Simulation summary

polar orthorhombic (Pca21) Hf0.5Zr0.5O2 with Al on 3.12% of the cation sites, Sc on 3.12% of the cation sites and compensating vacancies on 1.56% of the O sites, stress-free, one quasi-random Hf15Zr15AlScO63 cell | r2SCAN+rVV10 | average polar distortion amplitude per anion, measured from the fluorite positions: 0.251 Å
Hf0.5Zr0.5O2:Mg (Pca2₁, 3.12% cation-site substitution, 1.56% of O sites vacant for charge balance), (001) film, equibiaxial strain +1%, one SQS realization, cell contents Zr16Hf15MgO63 | r2SCAN+rVV10 | average polar distortion amplitude per anion, measured from the fluorite positions: 0.262 Å
Hf0.5Zr0.5O2:Ga (Pca2₁, 12.5% cation-site substitution, 3.12% of O sites vacant for charge balance), (001) film, equibiaxial strain -2%, one SQS realization, cell contents Hf14Zr14Ga4O62 | r2SCAN+rVV10 | average polar distortion amplitude per anion, measured from the fluorite positions: 0.255 Å
ZrO2:La (Pca2₁, 6.25% cation-site substitution, 1.56% of O sites vacant for charge balance), (111) film, equibiaxial strain -1%, one SQS realization, cell contents Zr30La2O63 | r2SCAN+rVV10 | average polar distortion amplitude per anion, measured from the fluorite positions: 0.280 Å